Compound	Space group	Case	Method	Work function φ [eV]
SnPbSi4Ge6(0 1 0) surface	Cm	6.1-Å-thick slab	r2SCAN	4.9
CoNi4(0 0 1) surface	C2/m	5.2-Å-thick slab	WC	4.4